Computed values

With SevenNet-0 (machine-learned potential), we obtain for CrGaNb2O8 (C2/m) a bulk modulus K of 81 GPa.

Calculations on SrBaNI (P63mc) with r2SCANh yield a theoretical minimum direct band gap of 2.548 eV.